α-cristobalite SiO2(101) surface with 4.9 single silanol groups per nm², C atom (in C4H10GaO3; bonded to 2 H, C and Ga) of the adsorbed product of the step O-GaEt2* + O3 → O-GaEt(OOOEt)* (earlier: GaEt3 binds at O-H and loses Et as C2H6), surface concentration Γ = 0.61 nm⁻²; PBEsol ΔSCF on r²SCAN+rVV10 geometries (remark: not checked against measurements; the product may have lower forms); core-level binding-energy shift of C 1s with respect to C bonded to 2 H, C and Ga in GaEt3 vapor: 0.31 eV
clean Cu(111), C atom (bonded to N and 3 C) of intact adsorbed tBuNH2, surface concentration Γ = 1.14 nm⁻²; r²SCAN ΔSCF on r²SCAN+rVV10 geometries (remark: not checked against measurements; the hole is probably overscreened in this small cell); core-level C 1s binding-energy shift (relative to C bonded to N and 3 C in gaseous tBuNH2, after adding the adsorbate-free surface's work function): -0.10 eV; final-state (screening) part of the C 1s shift (relative to C bonded to N and 3 C in gaseous tBuNH2, after adding the adsorbate-free surface's work function): -1.89 eV
hydroxylated anatase TiO2(001) slab with 4.7 terminally bound OH per nm² of surface, C atom (bonded to 3 H and C) of intact adsorbed BuNH2, surface concentration Γ = 0.78 nm⁻²; r²SCAN ΔSCF on r²SCAN+rVV10 geometries (remark: not checked against measurements; the real surface's full reconstruction is left out; at best metastable, as a reacted form is lower); core-level C 1s binding-energy shift (relative to C bonded to 3 H and C in gaseous BuNH2): -0.32 eV; initial-state part of the C 1s shift (relative to C bonded to 3 H and C in gaseous BuNH2): 0.60 eV; final-state (screening) part of the C 1s shift (relative to C bonded to 3 H and C in gaseous BuNH2): -0.92 eV
hydroxylated monoclinic HfO2(001) surface (7.6 bridging OH/nm²), C atom (in C7H12HfNO; bonded to H, 2 C and Hf; one of 5 alike) of the adsorbed product of the step O-Hf(C5H5)(NMe2)2* + H2O → O-Hf(C5H5)(NMe2)(OH)* + HNMe2 (earlier: HfCp(NMe2)3 binds at O-H and loses NMe2 as HNMe2), surface concentration Γ = 0.95 nm⁻²; r²SCAN ΔSCF on r²SCAN+rVV10 geometries (remark: not checked against measurements; the product may have lower forms); ΔE_B(C 1s) vs. C bonded to H, 2 C and Hf in HfCp(NMe2)3(g): 0.02 eV; initial-state part of the C 1s shift (relative to C bonded to H, 2 C and Hf in gaseous HfCp(NMe2)3): 0.89 eV; core-hole screening contribution to the C 1s shift relative to C bonded to H, 2 C and Hf in gaseous (C5H5)Hf(NMe2)3: -0.87 eV
bare CoSi2(111), ending in a Si-Co-Si trilayer, C atom (bonded to 3 H and In; one of 3 alike) of intact adsorbed InMe3, coverage 0.91 per nm²; PBEsol ΔSCF on r²SCAN+rVV10 geometries (remark: not checked against measurements; at best metastable, as a reacted form is lower); chemical shift ΔE_b of the C 1s core level, vacuum-referenced by adding the adsorbate-free surface's work function, relative to C bound to 3 H and In in an isolated In(CH3)3 molecule: -2.19 eV
amorphous Al2O3 bearing 7.2 fluorine atoms per square nanometer, C atom (bonded to 3 F and C; one of 2 alike) of intact adsorbed hexafluoroacetylacetone (enol), surface concentration Γ = 0.90 nm⁻²; PBEsol ΔSCF on r²SCAN+rVV10 geometries (remark: not checked against measurements; one small patch, and a learned potential made the glass; the surface is metastable, as it has a lower form); ΔBE(C 1s) relative to the C bonded to 3 F and C in gaseous hfacH, average of 2 such atoms: 0.00 eV
4H-SiC [P63mc], N on C's site next to Ti on Si's site, 4H polytype, charge +1, on the C site with 4 Si at 1.88 to 1.90 Å and the Si site with 4 C at 1.88 to 1.89 Å, atom: C with 3 Si at 1.87 to 1.88 Å and 1 Ti at 1.98 Å, 2.0 Å from the defect; HSE06 ΔSCF on r²SCAN geometries (remark: such values missed their lab check); C 1s XPS chemical shift vs. the equivalent site in the defect-free crystal: 0.04 eV; C 1s core-level binding energy shift relative to the average over C sites in the perfect crystal: 0.01 eV
bare monoclinic ZrO2(-111), C atom (bonded to H and 2 C; one of 3 alike) of intact adsorbed pyridine, coverage 0.75 per nm²; PBEsol ΔSCF on r²SCAN+rVV10 geometries (remark: not checked against measurements); C 1s core-level shift with respect to C with H and 2 C neighbors in free pyridine, mean over 3 such atoms: -0.06 eV
bare Ru(0001), C atom (bonded to O and Co, and to 2 Ru of the surface) of intact adsorbed Co(CO)3(NO), coverage 0.99 per nm²; RPBE ΔSCF on r²SCAN+rVV10 geometries (remark: not checked against measurements; partly dissociated, with a bond stretched by over 18%); C 1s CLS with the bare substrate's work function added, vs. gaseous Co(CO)3(NO) (C site bonded to O and Co): -3.28 eV
unpassivated silicon (100) in the p(2×2) tilted-dimer structure, C atom (bonded to 2 H, N and C; C-N 1.49 Å, C-C 1.52 Å; one of 2 alike) of intact adsorbed Zr(NEtMe)4, surface concentration Γ = 0.42 nm⁻²; HSE06 ΔSCF on r²SCAN+rVV10 geometries (remark: not checked against measurements; partly dissociated, with a bond stretched by over 18%); C 1s core-electron binding-energy shift referenced to the C with 2 H, N and C neighbours in gas-phase TEMAZr: 0.08 eV
amorphous Si3N4 slab with 4.3 F/nm² and 4.3 NH/nm² on its surface, C atom (in C2H3O2; bonded to 3 H and C) of reacted acetic acid (split into C2H3O2 (on Si) and H (on N)), surface concentration Γ = 0.86 nm⁻²; HSE06 ΔSCF on r²SCAN+rVV10 geometries (remark: not checked against measurements; one small patch, and a learned potential made the glass; the surface is metastable, as it has a lower form; other products may be lower); C 1s core-level shift with respect to C bound to 3 H and another C in gaseous AcOH: -0.89 eV
clean W(110), C atom (bonded to O and Co, and to 3 W of the surface; one of 2 alike) of intact adsorbed CoCp(CO)2, surface concentration Γ = 0.88 nm⁻²; RPBE ΔSCF on r²SCAN+rVV10 geometries (remark: not checked against measurements; at best metastable, as a reacted form is lower); C 1s CLS (ref. C bonded to O and Co in gaseous Co(C5H5)(CO)2, work function of the adsorbate-free surface added): -3.21 eV
hydrogen-passivated Si0.5Ge0.5(100)-2×1 surface (one H on each dimer atom), C atom (in C4H10AlO; bonded to 3 H and C; one of 2 alike) of the adsorbed product of the step Si-H* + AlMe2(OiPr) → Si-AlMe(OiPr)* + CH4, surface concentration Γ = 0.82 nm⁻²; HSE06 ΔSCF on r²SCAN+rVV10 geometries (remark: not checked against measurements; one random arrangement of the alloy; the product may have lower forms); ΔE_B(C 1s) vs. C bonded to 3 H and C in AlMe2(OiPr)(g): -1.03 eV
unpassivated germanium (100) in the p(2×2) tilted-dimer structure, C atom (bonded to H and 2 C; one of 5 alike) of intact adsorbed aniline, surface concentration Γ = 0.78 nm⁻²; HSE06 ΔSCF on r²SCAN+rVV10 geometries (remark: not checked against measurements; less sure, as electrons probably drifted into a level that the hole pulls down); C 1s core-level shift (CLS) vs. C bonded to H and 2 C in gas-phase aniline, averaged over 5 such atoms: 0.04 eV
nitrogen-containing SiO2 on the ±(0001) surfaces of 4H-SiC, C atom (bonded to 4 Si at 1.94 to 1.96 Å; 1.2 Å from the defect's centre; 0.6 Å into the 4H-SiC from the interface at the C face (000-1) of 4H-SiC) at an O vacancy (charge 0; 0.6 Å into the amorphous SiO2 from the interface at the C face (000-1) of 4H-SiC) in a stack; PBEsol ΔSCF on HSE06 geometries (remark: atoms' shifts narrowly missed their lab check; one small model of the interface; a lower structure may be missing); XPS binding-energy shift of C 1s from the same atom's defect-free value: -1.24 eV; initial-state term of ΔE_B(C 1s) relative to the same atom in the defect-free model: -1.03 eV; final-state term of ΔE_B(C 1s) relative to the same atom in the defect-free model: -0.21 eV
bare NiSi(010), in the setting Pnma, whose b is the shortest axis, C atom (bonded to H and 2 C) of intact adsorbed CpH, coverage 0.89 per nm²; r²SCAN ΔSCF on r²SCAN+rVV10 geometries (remark: not checked against measurements; the thin slab distorts; the surface is metastable, as it has a lower form); core-level C 1s binding-energy shift (relative to C bonded to H and 2 C in gaseous CpH, 1.35 and 1.46 Å from its heavy neighbours, after adding the adsorbate-free surface's work function): -1.59 eV; initial-state part of the C 1s shift (relative to C bonded to H and 2 C in gaseous CpH, 1.35 and 1.46 Å from its heavy neighbours, after adding the adsorbate-free surface's work function): 1.58 eV; final-state (screening) part of the C 1s shift (relative to C bonded to H and 2 C in gaseous CpH, 1.35 and 1.46 Å from its heavy neighbours, after adding the adsorbate-free surface's work function): -3.17 eV